{"formula": "Ir3Au", "sg": "R-3m", "xc": "HSE03", "average DOS within approximately ±0.2 eV of the Fermi level [states/eV per atom]": 0.743, "mean magnitude of the group velocity on the Fermi surface [10⁵ m/s]": 6.280}
{"formula": "Zr3Ag2PdAl3", "sg": "P-62m", "case": "on the lattice of Zr3Rh2PdAl3", "xc": "PBEsol", "average DOS within approximately ±0.2 eV of the Fermi level [states/eV per atom]": 0.498}
{"formula": "La2Ni2GeP", "sg": "P-6m2", "xc": "LAK", "average DOS within approximately ±0.2 eV of the Fermi level [states/eV per atom]": 0.591}
{"formula": "tungsten mononitride", "sg": "P-62m", "case": "using the TaN cell parameters", "xc": "SOGGA", "average DOS within approximately ±0.2 eV of the Fermi level [states/eV per atom]": 0.926}
{"formula": "Hf2CCd", "sg": "R3m", "xc": "r2SCAN", "average DOS within approximately ±0.2 eV of the Fermi level [states/eV per atom]": 0.490, "mean magnitude of the group velocity on the Fermi surface [10⁵ m/s]": 4.156, "direction-averaged Drude plasma frequency [eV]": 4.071, "Drude plasma frequency for light polarized in the basal plane [eV]": 4.729, "Drude plasma frequency for light polarized along c [eV]": 2.232, "mean ρ0 × λ over crystal directions [10⁻¹⁶ Ω m²]": 15.90}
{"formula": "RbCu4P3", "sg": "R-3m", "xc": "PBEsol", "average DOS within approximately ±0.2 eV of the Fermi level [states/eV per atom]": 0.452, "Hill-averaged shear modulus GH [GPa]": 29.20, "Young's modulus (Voigt–Reuss–Hill average) [GPa]": 76.90, "c11 [GPa]": 115.5, "c12 [GPa]": 61.85, "c13 [GPa]": 37.99}
{"formula": "HfTi2Ru3", "sg": "P4/mmm", "xc": "OFR2", "average DOS within approximately ±0.2 eV of the Fermi level [states/eV per atom]": 0.229}
{"formula": "ZrRuAuZn", "sg": "Pmmm", "xc": "rev-vdW-DF2", "average DOS within approximately ±0.2 eV of the Fermi level [states/eV per atom]": 0.558, "mean magnitude of the group velocity on the Fermi surface [10⁵ m/s]": 4.230}